Within PBEsol on r2SCAN geometries, Ag on Ru's site in amorphous Ru80P20 (mean over sites) (remark: the same calculation in r2SCAN missed its lab check; a learned potential made the glass; sites were chosen for an easy hop of the host's atom) is found to have a vacancy-assisted diffusion activation energy measured from the Ru self-diffusion value (difference of migration barriers, less the binding to the vacancy) of -0.80 eV.

Within r2SCAN-D4//ωB97X-D3(BJ), the gas-phase dissociative electron attachment e⁻ + Sc(vinyl)Cl2 → ScCl2 + C2H3⁻ (remark: not checked against measurements) is found to have a reaction threshold energy from thermochemistry at 0 K of 2.99 eV.

Within LAK on r2SCAN geometries, an O atom (bonded to 1 In, 1 Ga and 1 Zn; 3.48 Å from the defect) at an O vacancy holding one H (charge +1; as H on metal; the missing O was bonded to 1 Ga and 2 Zn; nearest metals Ga at 1.8 Å, Zn at 2.1 Å, Zn at 2.8 Å, In at 3.1 Å and Ga at 3.7 Å) in low-density amorphous InGaZnO<sub>4</sub> (4.75 g/cm³) (remark: such values missed their lab check; a learned potential made the glass) is found to have a C_Q (e²qQ/h) of ¹⁷O of 4.04 MHz.

AlCl₃ adsorbate on the clean (111) surface of platinum (not dissociated, surface concentration 0.94E14 cm-2) was studied in r2SCAN+rVV10 (remark: this method missed its lab check), where its binding energy relative to ½ Al<sub>2</sub>Cl<sub>6</sub> (negative = more stable than ½ Al<sub>2</sub>Cl<sub>6</sub>) equals -1.40 eV.

gaseous SiHMe (name: hydrido(methyl)silicon) was studied in ωB97X-D3(BJ), where its Si Hirshfeld charge equals 0.21 e, its Hirshfeld charge of the monatomic H ligand on the Si center equals -0.11 e and its Hirshfeld charge of the methyl ligand equals -0.11 e.

Within a collision-limit estimate on ωB97M-V//PBE0-D3(BJ), the gas-phase reaction PdI → Pd + I (remark: not checked against measurements) is found to have a log10 of the upper limit to the high-pressure-limit rate constant (s⁻¹) at 200 °C of -5.2, a log10 of the upper limit to the high-pressure-limit rate constant (s⁻¹) at 300 °C of -1.9 and a log10 of the upper limit to the high-pressure-limit rate constant (s⁻¹) at 400 °C of 0.4.

Within rev-vdW-DF2, the band of the bend of OH bonded to Si (the highest in wavenumber of 3 such; one mode per cell) at the reacting site before the step O-H* + Si(nPr)(OMe)3 → O-Si(nPr)(OMe)2* + MeOH on amorphous SiO2 with 4.1 OH per nm² (1.5 nm² cell) (remark: not checked against measurements; one small patch, and a learned potential made the glass) is found to have an IR band intensity per simulation cell (electric field along the surface normal) of 9.9 km/mol.

Within rev-vdW-DF2, O2 adsorbed on Ru(0001) (remark: this method missed its lab check; some starts fell apart, so it may be short-lived) is found to have a chemisorption or physisorption energy (negative if bound) of -1.00 eV and a ΔE<sub>f</sub> [H<sub>2</sub>O(g)/H<sub>2</sub>(g) reference] of 3.85 eV.